First-principles data

* amorphous HfO2 surface with an OH density of 6.7 nm⁻², HfCl4 adsorbed, in-plane cell area 1.19 nm²: r²SCAN+rVV10 (remark: one patch of a glass that a learned potential made) shortest hafnium–oxygen distance, from the molecule to the surface 2.13 angstrom, shortest chlorine–hafnium distance, from the molecule to the surface 2.75 angstrom, shortest chlorine–hydrogen distance, from the molecule to the surface 2.24 angstrom, maximum fractional increase in the molecule's Hf-Cl bond length upon adsorption 9 %, Bader charge of the adsorbate -0.12 e
* amorphous Ta2O5 surface with an OH density of 4.7 nm⁻², HfCl4 adsorbed, in-plane cell area 1.27 nm²: r²SCAN+rVV10 (remark: one patch of a glass that a learned potential made; the slab has a lower form) shortest hafnium–oxygen distance, from the molecule to the surface 2.13 angstrom, shortest chlorine–tantalum distance, from the molecule to the surface 2.62 angstrom, shortest chlorine–hydrogen distance, from the molecule to the surface 2.24 angstrom, maximum fractional increase in the molecule's Hf-Cl bond length upon adsorption 11 %, Bader charge of the adsorbate -0.06 e